{"formula": "Ti2AlN", "sg": "P6_3/mmc", "case": "Pt_Ti", "xc": "r2SCAN", "QTAIM atomic charge q(Pt) [e]": -2.37, "local magnetic moment on Pt [μ_B]": 0, "trace of the relaxation volume tensor [Å3]": 3.6, "shortest Pt-Al interatomic distance [Å]": 2.42, "shortest Pt-N interatomic distance [Å]": 2.69, "shortest Pt-Ti interatomic distance [Å]": 3.04}
{"formula": "Pt(111) surface with a 1/4 ML (2×2) oxygen overlayer in fcc hollow sites", "case": "surface Pt atom (bonded to O and 9 Pt, and to Ru of the adsorbate; 1.1 Å below the adsorbate-free surface's top heavy atom) beside the adsorbed product of the step Ru(dmbd)(CO)3 → C9H9O3Ru* + H* (Ru(dmbd)(CO)3 dissociates at a C-H bond of one of the diene's methyls; dmbd = 2,3-dimethylbutadiene), coverage 0.94 × 10¹⁴ cm⁻²", "xc": "r2SCAN on r2SCAN+rVV10 geometries", "remark": "the program warned about the relaxation's electronic state; the product may have lower forms", "ground-state q_Bader(Pt) [e]": 0.14, "Q_Bader of Pt (final state, incl. core-hole charge) [e]": 0.16}
{"formula": "Pt substituting for Ta in amorphous Ta4N", "case": "mean of the per-site values", "xc": "r2SCAN", "remark": "a learned potential made the glass", "Bader effective charge of Pt, positive for electron loss [e]": -1.52, "volume enclosed by the zero-flux surfaces around Pt [Å3]": 22.0, "Pt magnetic moment [μ_B]": 0, "shortest interatomic distance from Pt [Å]": 2.43}
{"formula": "tantalum hemicarbide", "sg": "P-3m1", "case": "vacancy-mediated platinum diffusion, on the Ta sublattice, in a pair with one Ta vacancy", "xc": "r2SCAN", "QTAIM charge of Pt in the ground-state configuration [e]": -1.10, "μ(Pt) in the lowest-energy state [μ_B]": 0, "relaxation volume in the lowest-energy state [Å3]": -7.1, "shortest Pt–C interatomic distance in the most stable configuration [Å]": 2.24}